DFT results

* Nb₂TaTi in No. 47: DFT (PBE) formation energy 0.0 eV per atom
* HgNSbTi in No. 156: PET-MAD-S 1.6 (machine-learned potential) (remark: doubtful: it relaxed to a cell whose proportions differ from the given one's by over 8%) formation energy 0.1 eV per atom
* HfNbS₆Zr in No. 156: DFT-LDA (remark: doubtful: it includes the strain energy of another functional's geometry) formation energy -1.5 eV per atom
* AgPS₂ in No. 148: DFT (PBEsol) formation energy -0.1 eV per atom
* Hf₂MoN₃ in No. 164: DFT-LDA (remark: doubtful: it includes the strain energy of another functional's geometry) formation energy -1.6 eV per atom
* ordered Ru₂Sb₀.₅P₀.₅ in No. 99: PET-OMat-S (machine-learned potential) formation energy 0.0 eV per atom
* Ba₂CuS₃ in No. 174: DFT (PBE) formation energy -1.1 eV per atom
* MoSSe in No. 156: r2SCAN+rVV10 (remark: doubtful: it includes the strain energy of another functional's geometry) formation energy -0.6 eV per atom